DFT results

BaPd4In6 in I-42m / DFT (r2SCAN) / zz component of the Ba electric-field-gradient tensor in its principal axis system 8.83 ×10²¹ V/m² / asymmetry parameter of the electric field gradient at Ba 0.00 / Ba quadrupolar coupling constant CQ (absolute value) 50.4 MHz / highest-frequency Ba NQR line 25.2 MHz / zz component of the Pd electric-field-gradient tensor in its principal axis system -4.47 ×10²¹ V/m² / asymmetry parameter of the electric field gradient at Pd 0.45
LaYAuZn in P4mm / DFT (r2SCAN) / zz component of the La electric-field-gradient tensor in its principal axis system -4.75 ×10²¹ V/m² / asymmetry parameter of the electric field gradient at La 0.00 / La quadrupolar coupling constant CQ (absolute value) 23.6 MHz / highest-frequency La NQR line 5.07 MHz / zz component of the Y electric-field-gradient tensor in its principal axis system 3.34 ×10²¹ V/m² / asymmetry parameter of the electric field gradient at Y 0.00
Ag2InGa2 in P63/mmc / DFT (r2SCAN) / zz component of the Ga electric-field-gradient tensor in its principal axis system -3.01 ×10²¹ V/m² / asymmetry parameter of the electric field gradient at Ga 0.00 / Ga quadrupolar coupling constant CQ (absolute value) 12.4 MHz / highest-frequency Ga NQR line 6.22 MHz
RbPdPS4 in I4/mcm / r2SCAN+rVV10 / zz component of the Rb electric-field-gradient tensor in its principal axis system 3.37 ×10²¹ V/m² / asymmetry parameter of the electric field gradient at Rb 0.00 / Rb quadrupolar coupling constant CQ (absolute value) 10.9 MHz / highest-frequency Rb NQR line 5.45 MHz / zz component of the P electric-field-gradient tensor in its principal axis system -1.43 ×10²¹ V/m² / asymmetry parameter of the electric field gradient at P 0.00
K3AsSe3 in P213 / r2SCAN+rVV10 / zz component of the As electric-field-gradient tensor in its principal axis system -15.9 ×10²¹ V/m² / asymmetry parameter of the electric field gradient at As 0.00 / As quadrupolar coupling constant CQ (absolute value) 120 MHz / highest-frequency As NQR line 60.0 MHz / zz component of the Se electric-field-gradient tensor in its principal axis system 39.6 ×10²¹ V/m² / asymmetry parameter of the electric field gradient at Se 0.10
Ga2TiF6 in P-3m1 / r2SCAN+U+rVV10 / zz component of the Ga electric-field-gradient tensor in its principal axis system -6.08 ×10²¹ V/m² / asymmetry parameter of the electric field gradient at Ga 0.00 / Ga quadrupolar coupling constant CQ (absolute value) 25.1 MHz / highest-frequency Ga NQR line 12.6 MHz / zz component of the Ti electric-field-gradient tensor in its principal axis system -0.34 ×10²¹ V/m² / asymmetry parameter of the electric field gradient at Ti 0.00
Zr3PdAu2Al3 in P-62m / DFT (r2SCAN) / zz component of the Zr electric-field-gradient tensor in its principal axis system -6.95 ×10²¹ V/m² / asymmetry parameter of the electric field gradient at Zr 0.85 / Zr quadrupolar coupling constant CQ (absolute value) 29.6 MHz / highest-frequency Zr NQR line 8.01 MHz / zz component of the Pd electric-field-gradient tensor in its principal axis system -4.24 ×10²¹ V/m² / asymmetry parameter of the electric field gradient at Pd 0.00
SrAu3Ge2 in C2/m / DFT (r2SCAN) / zz component of the Sr electric-field-gradient tensor in its principal axis system 2.24 ×10²¹ V/m² / asymmetry parameter of the electric field gradient at Sr 0.91 / Sr quadrupolar coupling constant CQ (absolute value) 16.5 MHz / highest-frequency Sr NQR line 2.56 MHz